Simulation summary

SbNiO3 in R3, #146, neutral Sb antisite on the Ni site (site 1 of 2), pure-element reservoirs, 40-atom supercell / r2SCAN+rVV10 (remark: doubtful: it includes the strain energy of another functional's geometry) / energy of formation 2.76 eV